Computed values

Calculations on a (100)-oriented slab of ScNiC2 (t ≈ 8 Å, outermost Ni atoms replaced with Cu) with HSE06 yield a calculated band gap of 0.0 eV. With PET-OMat-S (machine-learned potential), we obtain for rhombohedral AuSn2Bi (space group No. 166) an elastic constant C44 of 37.55 GPa, a Poisson's ratio (Hill average) of 0.334, a longitudinal speed of sound in a polycrystal of 2.908 km/s, a transverse speed of sound in a polycrystal of 1.454 km/s and an elastic Debye temperature of 160.7 K. With HSE06, we obtain for a V_S^{0} center in a sheet of HfSn2S2Se4 (27-atom simulation cell) a calculated widest gap near the Fermi level of 1.113 eV and a calculated gap between filled and empty levels of 1.113 eV. Calculations on monoclinic Pt8PdAl2(001) surface (space group No. 12) (11.9 Å slab) with r²SCAN yield a mean distance to the nearest neighbour of 2.605 Å, a distance between the film's outermost nuclei of 11.17 Å and a shortest distance between two atoms of 2.504 Å. Calculations on the (100) surface of SrRhGe3 (space group I4mm) (4.4 Å film) with MGGAC yield a work function of 4.0 eV. Calculations on a neutral Au vacancy (next to 1 Au, 4 Ca, 3 In and 3 Pd) in Ca2PdAu3In2 (space group P3m1) (32-atom cell, from the pure elements) with r2SCAN+SOC (remark: doubtful: it includes the strain energy of another functional's geometry) yield a formation energy of 1.2 eV. With HSE06, we obtain for a V_Te^{0} center (next to 1 Mo and 2 Ta) in monoclinic TaMo3Se6Te2 (space group No. 8) (24-atom simulation cell) (remark: doubtful: the average over energy may be far from the value at the Fermi level itself, and can even change the other way) a density of states within about 0.4 eV of the Fermi level of 0.094 states/eV per atom. With r2SCAN+D3(BJ), we obtain for HfSTe (space group P21/m) a mean spacing of the layers of 6.653 Å. Calculations on monoclinic CuIn2Bi2 (space group No. 15) with HSE06 yield a density of states within about 0.4 eV of the Fermi level of 0.342 states/eV per atom. With HSE06, we obtain for a (10-11)-oriented slab of MgZr2 (t ≈ 14 Å, outermost Mg atoms replaced with In) a calculated band gap of 0.0 eV. With HSE06, we obtain for a Se_i^{0} center in monoclinic SrYAgSe3 (space group No. 12) (36-atom simulation cell) a largest shift of a host atom of 1.154 Å. Calculations on a 2D form of monoclinic ordered Zr0.5Ti0.5I2 (space group No. 8) (2-layer) with rVV10 (remark: doubtful) yield an ionization potential of 4.2 eV. With r2SCAN+SOC, we obtain for a Bi_Ge center in monoclinic Cu2GeTe3 (space group No. 9) (1 of 6 replaced) (remark: doubtful: it includes the strain energy of another functional's geometry) a substitution energy of 0.5 eV. With HSE06, we obtain for the (100) surface of BaAg2Ge2 (space group I4/mmm) (6.8 Å film) a work function of 3.6 eV. With r²SCAN, we obtain for the (11-20) surface of LaPdSi (space group P63/mmc) (6.3 Å film) a calculated band gap of 0.0 eV. Calculations on orthorhombic Zr3Fe (space group No. 63) with PBEsol yield a density of states within about 0.4 eV of the Fermi level of 1.235 states/eV per atom.